DFT results

The (10-10) surface plane of HfTiGe (space group P-62m) (6.1 Å thin film) was studied in hybrid DFT (HSE06), where its DOS within ~0.2 eV of EF equals 0.915 states/eV per atom.
Within DFT (PBEsol), Hf2Ti4In3 (space group C2/m) is found to have a DOS within ~0.2 eV of EF of 0.972 states/eV per atom, an isotropic shear modulus μ (Hill approximation) of 54.76 GPa, a Hill-averaged Young's modulus of 141.2 GPa, a Voigt-Reuss-Hill Poisson ratio ν_VRH of 0.289, a longitudinal acoustic velocity (polycrystalline average) of 4.631 km s⁻¹ and an aggregate shear-wave velocity VS of 2.521 km s⁻¹.
The (100) surface plane of Pd2CuIn (space group I4/mmm) (8.1 Å thin film) was studied in DFT (r2SCAN), where its DOS within ~0.2 eV of EF equals 0.405 states/eV per atom.
NaCl-type americium phosphide was studied in MS-B86bl, where its DOS within ~0.2 eV of EF equals 1.671 states/eV per atom, its average band velocity magnitude at EF equals 1.480 10⁵ m/s, its spin polarization near the Fermi level equals 99.85 % and its largest atomic spin magnetic moment equals 6.106 μ_B.
Within HSE12s, the (10-11) surface plane of Ni2AuIn4 (space group R-3m) (10.7 Å thin film) is found to have a DOS within ~0.2 eV of EF of 0.354 states/eV per atom.
Within r2SCAN+rVV10, the (10-11) surface plane of omega-phase titanium (6.8 Å thin film) is found to have a DOS within ~0.2 eV of EF of 1.611 states/eV per atom.
Within HISS, Nb3W2Mo2 (space group R-3m) is found to have a DOS within ~0.2 eV of EF of 0.489 states/eV per atom.
Within DFT (PBEsol), a (10-10)-oriented slab of AgTl2VCl6 (~12 Å thick, indexed on the ordered crystal's axes, outermost Cl replaced by Br) is found to have a DOS within ~0.2 eV of EF of 0.712 states/eV per atom, a spin polarization near the Fermi level of 100 % and a largest atomic spin magnetic moment of 1.791 μ_B.